Simulation summary

optB88-vdW//rev-vdW-DF2 gives an adlayer of CH on Si-terminated Mo5Si3(110) (1.01 nm² cell) (remark: not checked against measurements; the surface itself rearranges) a mean formation energy per adsorbate (13.9 per nm², against CH4(g) and H2(g)) of 1.75 eV and a mean formation energy per adsorbate (14.9 per nm², against CH4(g) and H2(g)) of 1.81 eV.
rev-vdW-DF2//r2SCAN+rVV10 predicts that the etch step (*Si)SiF3 + H2O(g) → *SiH + SiF3(OH)(g) (H2O breaking the last Si-Si back bond; once the site has reacted with 2 F2) on Si(100)-(2×1), with one F on each dimer atom (1.18 nm² cell) (remark: r2SCAN+rVV10 missed its lab check on barriers; a higher saddle may lie on the way; the saddle covers only a later part of the step) has an activation barrier (from the adsorbed state) of 0.66 eV, a transition-state energy (relative to the separated reactants) of 0.32 eV and an overall barrier (largest rise from any state to a later one, desorption included) of 0.66 eV.
PBE0-D3(BJ)//ωB97X-D3(BJ) gives the unimolecular gas-phase decomposition of GeH2(CF3) to GeH2 + CF3 (remark: not checked against measurements) a bond dissociation energy at 0 K of 2.07 eV.
optB88-vdW//r2SCAN+rVV10 gives the reaction aniline → NHPh* + H* (by N-H scission) on wurtzite-type CoO(0001) surface with a bridging OH coverage of 5.7 nm⁻² (model of the native oxide of Co) (1.40 nm² cell) (remark: r2SCAN+rVV10 missed its lab check on barriers; a lower path may exist; this method nearly closes the oxide's gap) a transition-state energy (relative to the separated reactants) of -0.70 eV.
HSE06 on r2SCAN+rVV10 geometries predicts that layered hexagonal Al0.75Sc0.25N doped with 8.33 cat% Y, held flat (clamped to the wurtzite phase's (0001) plane at -1% biaxial strain, one quasi-random Al32Sc12Y4N48 cell) (remark: not checked against measurements) has an energy relative to the wurtzite film of 337.7 meV per formula unit.
TASK on r2SCAN geometries gives Ga-substituted 4H-SiC (P63mc, dopant concentration 7.6×10²⁰ cm⁻³, 1.56% of Si positions) (periodic array of neutral dopants, site beside 4 C (hexagonal), at the undoped r2SCAN lattice, site symmetry 3m, no spin-orbit coupling) (remark: not checked against measurements; another form is close in energy, and other methods may prefer it) a Fermi level below the valence band edge (undoped host with as many holes in jellium) of 0.138 eV.
PBEsol on r2SCAN geometries predicts that an Ag atom dissolved interstitially in amorphous Ru70Ta30 (relaxed from the largest voids, mean over sites) (remark: not checked against measurements; a learned potential made the glass) has a solution energy (against bulk Ag) of 1.33 eV and a solution energy at the easiest hop's saddle (against bulk Ag) of 3.19 eV.
r2SCAN + T-matrix and Boltzmann transport gives Ta_Zn in zincite (ZnO) (charge +3, no free-carrier scattering, 1e20 defects/cm³, averaged over directions) (remark: this method missed its lab check on dopants that give free carriers) a lattice thermal conductivity at 300 K (with only the defect's mass change) of 31.8 W/(m K).
rev-vdW-DF2 predicts that SiFI* on mixed Ru/Si-terminated RuSi(110) (CsCl structure) has a shortest bond from adsorbate Si to surface Ru of 2.42 Å, a shortest bond from adsorbate Si to surface Si of 2.88 Å, a F-Si bond length within the adsorbate of 1.62 Å and a Si-I bond length within the adsorbate of 2.51 Å.
scalar-relativistic Hartree-Fock predicts that the H–Cr pair (neutral atoms, isolated) (lowest electronic state found, spin-unrestricted) (remark: unlike r2SCAN's) has a net number of unpaired spins (0.4 Å apart) of 3, a net number of unpaired spins (0.45 Å apart) of 3, a net number of unpaired spins (0.5 Å apart) of 3, a net number of unpaired spins (0.6 Å apart) of 3 and a net number of unpaired spins (0.7 Å apart) of 3.
r2SCAN+rVV10 gives a tetragonal P42/nmc HfO2 supercell with substitutional Si clustered on adjacent positions making up 12.5% of the cation sublattice (stress-free, Hf28Si4O64 cell) (remark: the tetragonal cell is distorted, and is tetragonal only on average) a density of 9.788 g/cm³ and an effective polar phonon frequency of 264 cm-1.
LAK on r2SCAN geometries gives an O atom (bonded to 3 In and 1 Ga at 1.82 to 2.49 Å) in amorphous ternary oxide containing indium and gallium in a mole ratio of 1 to 2 (defect-free, quenched sample 1) (remark: such values missed their lab check; a learned potential made the glass) a quadrupole coupling C_Q of ¹⁷O of -1.43 MHz.
ωB97M-V/C-PCM//B3LYP-D4 gives the aqueous cleavage of the Si-N bond of Si(NH2)2-NH in the ring Si(NH2)2NH(SiH2NH)2 (a cluster model of silicon nitride) by F⁻ (3 further explicit waters, etchant at 1 mol/L, associative path) (remark: this method missed its lab check; in ωB97M-V/SMD it lies below a neighboring minimum, so is no barrier from that side) a Gibbs energy of the first transition state relative to the separated reactants (Si-F forms, 25 °C) of 52.4 kJ/mol.
r2SCAN + defect scattering theory gives off-center substitutional C at the W site in tetragonal W5Si3 (I4/mcm, No. 140) (the 4b W site) (remark: not checked against measurements; may not be converged with the cell's size; spin-orbit coupling would change it) a residual resistivity in the dilute limit (averaged over directions) of 47.5 μΩ cm per at.%, a residual resistivity in the dilute limit (along a) of 43.9 μΩ cm per at.% and a residual resistivity in the dilute limit (along c) of 54.7 μΩ cm per at.%.
HSE predicts that Fe_i in baddeleyite-type HfO2 (charge 0, spin 1, about C1 symmetry, nucleus: O with 3 Hf at 2.06 to 2.11 Å, 2.41 Å from the atom with the most spin) has an isotropic ¹⁷O hyperfine coupling a of -10.9 MHz, an axial ¹⁷O hyperfine coupling b (A∥ = a + 2b) of -2.03 MHz, a quadrupole coupling eQVzz/h of ¹⁷O of -0.98 MHz, a field-gradient asymmetry η of 0.88, a net spin on the atom (in its Voronoi cell) of 0.009 electrons and a net s spin on the atom (in its PAW sphere) of 0.003 electrons.
r2SCAN ΔSCF predicts that F_O in zircon-type ZrSiO4 (charge +1, atom: Si with 3 O at 1.59 Å and 1 F at 1.68 Å, 1.7 Å from the defect) (remark: such values missed their lab check; the frozen core may make Si's shifts 10 to 20% too large) has a core-level Si 2p binding-energy shift (relative to the perfect crystal) of 1.25 eV, an initial-state part of the Si 2p shift (relative to the perfect crystal) of 1.12 eV and a final-state (screening) part of the Si 2p shift (relative to the perfect crystal) of 0.13 eV.
HSE gives an O vacancy with added NH near the interface of amorphous Al2O3 on bixbyite In2O3(001) (0.1 Å into the amorphous Al2O3 from interface 1) (remark: one site in one model; this method missed its lab check) an isotropic O-17 hyperfine coupling of the atom with the most spin (charge state +2) of -28.7 MHz.
rev-vdW-DF2 predicts that the band of the O-H stretch of hydrogen-bonded OH bonded to Si (the higher in wavenumber of 2 such; one mode per cell) at the reacting site after the step O-H* + SiPh(OMe)3 → O-SiPh(OMe)2* + MeOH on OH-terminated α-cristobalite SiO2(101) with 4.9 single Si-OH groups per nm² (1.6 nm² cell) (remark: not checked against measurements; the product may have lower forms) has an infrared intensity (per cell, field normal to the surface) of 150 km/mol.
HSE predicts that Cl_O in baddeleyite (ZrO2) (charge 0, spin 1/2, on the O site with 3 Zr at a mean 2.09 Å, about C1 symmetry, nucleus: Zr with 7 O at 2.06 to 2.30 Å, 3.3 Å from the atom with the most spin) (remark: hardly checked against measurements for such a metal; much of the isotropic part may be the PAW potential's error; the isotropic part is numerically unsure by about 3 MHz; the orbital term is left out, and may be large; the isotropic part lacks core polarization) has an isotropic ⁹¹Zr hyperfine coupling a of 4.11 MHz.
r²SCAN gives Si on Ir's site next to a vacancy of Ir in fcc Ir (Fm-3m) (in the lowest form on its migration path) (remark: the same calculation in PBEsol missed its lab check) a lowest principal value of the elastic dipole (positive if it expands the crystal) of -17.0 eV, a middle principal value of the elastic dipole (positive if it expands the crystal) of -15.8 eV and a highest principal value of the elastic dipole (positive if it expands the crystal) of -15.4 eV.
HSE06 on r2SCAN geometries predicts that an ordered alloy with aluminum at a site fraction x = 1/6 on the gallium sublattice of GaN (P6_3mc, No. 186) (wurtzite structure, neutral Ga5AlN6 cell of symmetry P31m, in shear on (10-10) along [-12-10], other stresses relaxed) (remark: on a coarse k-mesh that may miss the band edges) has a band gap (from the highest filled to the lowest empty level, so zero if the guest adds carriers, at r2SCAN's highest stress) of 2.72 eV.
PBE0-D3(BJ) gives the gas-phase reaction HfCl3Br → HfCl2Br + Cl a Hf-Cl distance to the leaving ligand in the reactant of 2.301 Å, a total Wiberg-Mayer bond order to the leaving ligand of 1.08, a relaxed force constant of the bond that breaks of 263 N/m, a Bader charge on the leaving ligand in the reactant of -0.60 e and an electronic dissociation energy to unrelaxed fragments of 531 kJ/mol.
LAK predicts that an O vacancy in a sandwich of monoclinic HfO2(001) between TaN(001) electrodes (7.6 Å from the electrode's outer plane at interface 1, in the monoclinic HfO2, at a site bonded to 3 Hf, 7.5×10¹³ per cm²) (remark: one site in one model; unstable Bader basins) has a number of Bader electrons that the electrode gains from the defect of 0.00.
r²SCAN gives an In atom (bonded to 5 O; to 6 O without the defect; 3.16 Å from the defect) at an O vacancy holding two H (charge +2; as one H on metal and a hydroxyl; the missing O was bonded to 1 In and 3 Ga; nearest metals Ga at 1.9 Å, Ga at 2.2 Å, Ga at 2.3 Å, In at 2.5 Å and Ga at 3.6 Å) in amorphous ternary oxide containing indium and gallium in a mole ratio of 1 to 5 (remark: such values missed their lab check, which had only other elements; a learned potential made the glass) a quadrupole coupling C_Q of ¹¹⁵In of 314 MHz and a field-gradient asymmetry η of 0.21.
r²SCAN gives interstitial carbon impurity at the Σ17 asymmetric grain boundary (1 -5 5)/(-7 -1 1) in body-centred cubic molybdenum, misorientation angle 61.9° (site ranked 61 of 64 from the most stable by a learned potential, 0.71 solute atoms per nm²) a shortest C-Mo distance of 1.94 Å, a Bader charge of the C solute of -1.55 e and a Voronoi volume of the C solute of 9.3 Å³.
ωB97M-V/SMD//B3LYP-D4 with no outer waters gives the aqueous equilibrium [Zn(H2O)6]²⁺ + C10H12N2O8⁴⁻ ⇌ [Zn(C10H12N2O8)]²⁻ + 6 H2O (ligand, in any protonation state: ethylenediaminetetraacetate) (remark: this method missed its lab check; the method's mean absolute error on like measurements is 8.1 log units) a log10 of the binding constant at 25 °C of 45.2 and a standard Gibbs energy of reaction at 25 °C of -258.1 kJ/mol.
r2SCAN-D4//ωB97X-D3(BJ) gives gaseous B(SiH3)Cl2 (name: dichloro(silyl)borane) (remark: not checked against measurements) a vertical ionization energy of 10.21 eV, an adiabatic ionization energy of 9.45 eV, a vertical electron affinity of 0.57 eV, an adiabatic electron affinity of 0.98 eV and an anion vertical detachment energy of 1.41 eV.
LAK with a full core hole on r2SCAN geometries predicts that an O atom (neighbours Ga at 1.81 Å (which has 4 O), Zn at 1.88 Å (4 O), Zn at 1.91 Å (4 O); 2.96 Å from the defect) at an O vacancy (charge +2; the missing O was bonded to 1 Ga and 3 Zn; nearest metals Zn at 2.0 Å, Zn at 2.5 Å, Zn at 2.7 Å, Ga at 2.8 Å and Ga at 3.1 Å) in amorphous multicomponent oxide with In, Ga and Zn cations in a mole ratio of 1:3:6 (remark: such values missed their lab check; a learned potential made the glass; includes a lasting rearrangement of the glass) has a shift of the onset of the O K-edge absorption (relative to the same atom without the defect) of -0.55 eV and a shift of the centroid of the O K-edge absorption (relative to the same atom without the defect) of 0.31 eV.
RPBE//rev-vdW-DF2 gives the reaction CHNH2* → CNH2* + H* on Al-terminated RuAl(100) an activation barrier from the adsorbed reactant of 1.10 eV.
r2SCAN-D4//ωB97X-D3(BJ) predicts that the gas-phase ligand exchange SiF4 + Al(CH3)2Cl → SiClF3 + Al(CH3)2F (remark: not checked against measurements) has a transition-state enthalpy at 298 K (relative to the separated reactants, singlet path, step 2 of 2) of 8.8 kJ/mol.
DD-PBE0 on HSE06 geometries predicts that the Mg_Zn–v_Zn pair in monoclinic InGaZnO4 (P2/m, No. 10) (Ga and Zn ordered in rows, charge -1, spin 1/2, about C1 symmetry, nucleus: Mg with 5 O at 1.98 to 2.09 Å, part of the defect, 4.02 Å from the atom with the most spin) (remark: this charge is never the stable one) has a quadrupole coupling eQVzz/h of ²⁵Mg of -4.41 MHz and a net spin on the atom (in its Voronoi cell) of 0.000 electrons.
HSE06 on r2SCAN geometries gives a Ga atom (bonded to 4 O at 1.83 to 1.91 Å) in amorphous multicomponent oxide with In, Ga and Zn cations in a mole ratio of 1:1:4 (defect-free, quenched sample 2) (remark: such values missed their lab check; a learned potential made the glass) a quadrupole coupling C_Q of ⁷¹Ga of -9.8 MHz.